DFT results

| compound | symmetry | system | theory | remark | result |
|---|---|---|---|---|---|
| O-deficient, Sr-doped monoclinic HfO2 (P21/c), 3.12% of cation sites holding Sr and 1.56% of O sites empty for charge neutrality | - | epitaxially strained to the (001) plane of the polar phase at -2% biaxial strain, in its own lowest-energy orientation, single Hf31SrO63 SQS | r2SCAN+rVV10 | - | effective number of nearest neighbors of Sr 5.5; average bond length of Sr 2.378 Å; effective number of nearest neighbors of Hf 6.6; average bond length of Hf 2.105 Å; effective number of nearest neighbors of O 3.3; average bond length of O 2.107 Å |
| single gas-phase pair of neutral S and Pt atoms | - | lowest state found, referenced to the free atoms | scalar-relativistic MP2 | not checked against measurements; lacks spin-orbit coupling, which matters here | interatomic potential at 1 Å 127.1 eV; interatomic potential at 1.1 Å 76.30 eV; interatomic potential at 1.2 Å 45.31 eV; interatomic potential at 1.3 Å 25.93 eV; interatomic potential at 1.4 Å 13.63 eV; interatomic potential at 1.5 Å 5.836 eV |
| Si | No. 227 | Bi on Si's site at the extrinsic stacking fault on (111), defect charge 0, associated charge carrier included, high-doping limit | r2SCAN (VASP) | - | net atomic charge of Bi from Bader analysis, site nearest the fault plane -0.2 e; d_min(Bi–Si) at the site closest to the fault plane 2.625 Å; Bi off-site displacement (site nearest the fault plane) 0.01 Å; net atomic charge of Bi from Bader analysis, far from the fault -0.2 e; smallest bismuth–silicon separation well away from the fault 2.631 Å; off-site shift Δr(Bi) at a site remote from the fault 0.00 Å |
| Ti_W substitutional defect in amorphous W4N | - | mean value over the sites sampled | r2SCAN | not checked against measurements; a learned potential made the glass; sites were chosen for an easy hop of the host's atom | defect-pair binding energy with a neighbouring V_W (positive: attractive, negative: repulsive) 0.18 eV |
| polar orthorhombic (Pca21) ZrO2 with Sr on 3.12% of the cation sites and compensating vacancies on 1.56% of the O sites | - | (111) epitaxial film, biaxial strain of 0%, alloy modelled by one Zr31SrO63 SQS, spatially uniform switching by oxygen transit through the metal planes, via Pbcm | r2SCAN+rVV10 | - | average anion displacement relative to the cations 0.694 Å; average effective charge carried by an anion during switching -2.01 e |
| e + Rh(CO)(PF3) → PF3 + Rh(CO)+ + 2e (dissociative ionization, gas phase) | - | - | CCSD(T)//ωB97X-D3(BJ) | not checked against measurements; some of this molecule's thresholds have a large triples correction | thermodynamic threshold (T = 0 K) 9.44 eV |
| baddeleyite-type HfO2 | - | interstitial B (B_i), charge +1, C1 symmetry, local vibrational mode: the highest of 2 | r2SCAN | - | proportion of the vibrational mode's kinetic energy localised on the boron of the defect 0.66; mode kinetic energy fraction on O at 1.41 Å from the defect's B 0.25; mode kinetic energy fraction on O at 1.43 Å from the defect's B 0.08 |
| bond scission of adsorbed SiCl(CH3)3 that gives Si(CH3)3* and Cl* on tungsten (110) | - | - | optB88-vdW//rev-vdW-DF2 | the same calculation in rev-vdW-DF2 missed its lab check | activation energy from the adsorbed reactant 0.52 eV; saddle-point energy with respect to the gaseous reactant -0.23 eV |